First-principles data

When MgZn2N2 (P-3m1) is calculated with r²SCANh, the calculated smallest valence-to-conduction band separation at the same k-point is 1.39 eV and the calculated density is 5.63 g cm⁻³.